DFT results

SCAN predicts that Li₂AgBi [No. 225] has a near-Fermi-level density of states (DOS, window half-width ≈ 0.4 eV) of 0.218 states/eV per atom.